Computed values

[rev-vdW-DF2] surface decomposition of Ni(CH2CHCH2)* to Ni(CH2CHCH)* + H* on the Al termination of Ni2Al3(10-11) (remark: this method missed its lab check): intrinsic activation energy of the surface step, from the adsorbed reactant = 1.01 eV